The initial uptake of bis(tert-butylimido)bis(dimethylamido)molybdenum after the inhibitor butanal (100 Pa; a layer with a one-molecule gap in each cell wherever it stays) on bare TiN(100) vs. amorphous Al<sub>2</sub>O<sub>3</sub> (7.2 OH nm⁻²) (under 10 Pa of precursor) was studied in transition-state theory on optB88-vdW//r2SCAN+rVV10 (no better than guessing on published processes) (remark: r2SCAN+rVV10 missed its lab check on sticking probabilities; first steps on ideal surfaces, not a film's selectivity; one patch of a glass that a learned potential made; the slab has a lower form; this approach missed its lab check on selectivity; uptake on Al2O3 is rough; uptake on TiN(100) is rough), where its lg of the uptake rate on TiN(100) relative to that on Al<sub>2</sub>O<sub>3</sub>, at 150 °C equals -26.5 and its lg of the uptake rate on TiN(100) relative to that on Al<sub>2</sub>O<sub>3</sub>, at 250 °C equals -24.2.